Simulation summary

CoGaLa2O6 in R-3, No. 148 by r²SCANh -> E_f -2.81 eV/atom
Te5Tl7 in C2/m, No. 12 by r2SCAN -> E_f -0.28 eV/atom
Sn3GeO8 in Immm by r²SCAN+rVV10 -> E_f -1.91 eV/atom
Sr7W4O19 in C2/m by r²SCANh -> E_f -2.93 eV/atom